Calculated properties

| Crystal | Space group | Case | Method | Result |
|---|---|---|---|---|
| monoclinic Ba4PtP | P2/m, no. 10 | under biaxial strain of +1% in the (010) plane | MACE-MPA-0 (machine-learned potential) | lowest optical-branch frequency at the BZ center (negative for an imaginary mode) 43.73 1/cm |
| KLiTlSb | R3m | - | GGA-PBEsol | C33 19.95 GPa; C44 7.27 GPa; polycrystalline Poisson's ratio ν (Hill average) 0.284; longitudinal sound velocity v_l (polycrystalline) 2.463 km s⁻¹; transverse elastic wave velocity in the polycrystal 1.354 km s⁻¹; θ_D^el 142.4 K |
| orthorhombic Cd2HgBeS4 | Pmm2, no. 25 | - | HSE06 hybrid DFT | theoretical E_g 1.92 eV |
| monoclinic AgBSe2 | C2/m, no. 12 | - | PET-MAD-S 1.6 (machine-learned potential) | enthalpy of formation -0.15 eV per atom |